Within r²SCAN+rVV10, the ligand transfer F* + HCOOH → HCOO* + HF, which hands HCOO to a top Zr atom (originally bonded to 6 F) on (100)-oriented β-ZrF4 surface (cell area 1.54 nm²) (remark: not checked against measurements; the product has a lower form) is found to have a reaction energy ΔE = E(separated products) − E(separated reactants) of 0.56 eV and an energy of the desorbed gaseous product relative to its adsorbed state of 0.89 eV.
Within optB88-vdW//rev-vdW-DF2, the reaction Hf(MeCp)(NH3)* → Hf(NH3)* + (MeCp)* on Hf/N-terminated HfN(100) (remark: this method puts whole depositions too far uphill) is found to have a ΔrE for separately adsorbed species of 0.76 eV.
Within RPBE//r²SCAN+rVV10, the reaction SiH4(g) + NH2* → NH(SiH3)* + H2(g) (exchange with a surface group; the molecule's Si atom gives one of its own H atoms to the leaving group, and takes the surface's) at a surface Ga atom on otherwise clean GaN(10-10) (a neighbouring N bears H, 1.32 nm² cell) (remark: not checked against measurements; other bonds change too; the reference surface relaxed to a lower form; the surface rearranged as it relaxed) is found to have a net reaction energy including product desorption, from separated reactants to separated products of -0.73 eV, a reaction energy from separated reactants to adsorbed products, before desorption of -0.70 eV and an energy needed to release the adsorbed product into the gas phase of -0.04 eV.
Within HSE06-D3(BJ)//r²SCAN+rVV10 with a CCSD(T) cluster correction, the reaction O-H* + O-AlMe2* → (O)2AlMe* + CH4 (later ligand exchange; following O-H* + AlMe3 → O-AlMe2* + CH4; the grafted Al is bonded to one O and one OH of the surface) on α-cristobalite SiO2(101) at a hydroxyl coverage of 4.9 nm⁻² (one OH per silanol Si) (simulation cell of area 1.63 nm²) (remark: not checked against measurements) is found to have an E(separated products) − E(initial state) of -0.73 eV, an energy of reaction to the adsorbed products, without desorption of -0.91 eV and an energy change on desorption of the product molecule (adsorbed → gas) of 0.18 eV.